Calculated properties

[WC] V3MoO6 (#146) (remark: doubtful: it includes the strain energy of another functional's geometry): E_form = -2.14 eV/atom
[rev-vdW-DF2] 1T-TiSe2: E_form = -1.15 eV/atom
[GGA-PBE] WRuO4 (#65) (remark: doubtful: it includes the strain energy of another functional's geometry): E_form = -1.52 eV/atom
[rev-vdW-DF2] B2CTe (#156): E_form = 0.78 eV/atom
[r²SCAN] CdIn4As4Se (R3m) (remark: doubtful: it includes the strain energy of another functional's geometry): E_form = -0.45 eV/atom
[vdW-DF] A15 Nb3Ga (#223) (remark: doubtful: it includes the strain energy of another functional's geometry): E_form = -0.07 eV/atom
[rVV10] 3R-NbS2, 2D slab, 1-layer-thick film: E_form = -1.08 eV/atom
[DFT-LDA] Al12As9Sb2P (Pm) (remark: doubtful: it includes the strain energy of another functional's geometry): E_form = -0.39 eV/atom